With r²SCAN on r²SCAN+rVV10 geometries, we obtain for a C atom (in CH3In; bonded to 3 H and In) of reacted InMe3 (split into CH3In (on Pt) and 2 × CH3 (on Pt)) on adsorbate-free Pt(111) (coverage 0.94 per nm²) (remark: other products may be lower; a charge-transfer final state, so the main line may lie higher) a Bader charge of C (with the core hole, counting its charge) of -1.19 e and an adsorbate's gain of Bader electrons with the core hole (which overstates the charge transfer) of 0.82.